First-principles data

Crystal  System  Functional  Remark  log10 of the net rate per site in s⁻¹ at 150 °C, ignoring competing reactions  log10 of the net rate per site in s⁻¹ at 250 °C, ignoring competing reactions  log10 of the net rate per site in s⁻¹ at 350 °C, ignoring competing reactions
amorphous SiO2 with 4.1 OH per nm²  reaction O-H* + MoCp2H2 → O-MoH(C5H5)2* + H2 (MoCp2H2 = bis(cyclopentadienyl)dihydridomolybdenum) at a full inhibitor layer of (dimethylamino)trimethylsilane (bound by SiMe3(NMe2) + H* → SiC3H9* + C2H7N; 2.8 per nm²), 1.45 nm² cell, gas at 10 Pa  transition-state theory on HSE06-D3(BJ)//r2SCAN+rVV10  not checked against measurements; from a constrained structure, not a true saddle; one patch of a glass that a learned potential made; the slab has a lower form; with estimated vibrations  -39.2  -31.8  -26.7